Simulation summary

amorphous InGaZnO4 of low density (4.75 g/cm³), Ga atom (bonded to 5 O at 1.83 to 2.21 Å), defect-free, quenched sample 7 by HSE06 on r²SCAN geometries (remark: such values missed their lab check; a learned potential made the glass) -> gallium-71 quadrupolar coupling C_Q -28.0 MHz